Formula	Space group	Case	Functional	Mean U by linear response [eV]	Mean V to the ligands by linear response [eV]	D share of the valence-band top by PBEsol+U+V [%]
orthorhombic Co₃MnO₄	Pmn2₁, orthorhombic	element: Co	PBEsol+U+V	7.14	1.01	33
monoclinic CrF₂	P2₁/c, monoclinic	element: Cr	PBEsol+U+V	6.53	1.41	65
Cs2WCl6	I4/mmm	element: W	PBEsol+U+V	2.22	0.04	59
monoclinic Mn₂AgAsSe	Cm, monoclinic	element: Mn	PBEsol+U+V	5.47	0.21	33